First-principles data

The band of the Si-O stretch of OH bonded to Si (the higher in wavenumber of 2 such; one mode per cell) at the reacting site after the step O-H* + HfCp(NMe2)3 → O-Hf(C5H5)(NMe2)2* + HNMe2 on hydroxylated (101) face of α-cristobalite SiO$_2$ with 4.9 OH nm⁻² present as single silanols (1.6 nm² cell) was studied in r2SCAN+rVV10 (remark: not checked against measurements; the product may have lower forms), where its infrared band strength per cell for out-of-plane polarisation equals 87 km/mol.